We ran r²SCAN+rVV10//rev-vdW-DF2 on the reaction Mo(Cp)* + O* → Mo* + cyclo[CH(O)CHCHCHCH]* on Mo(110) (remark: this method puts whole depositions too far uphill) and found that its reaction energy with each species adsorbed separately is 1.68 eV.
We ran rev-vdW-DF2 on (CH₃)₂NNH₂(ads) → N(CH₃)₂(ads) + NH₂(ads) on Ru(0001) (remark: not checked against measurements) and found that its reaction energy with each species adsorbed separately is -1.45 eV.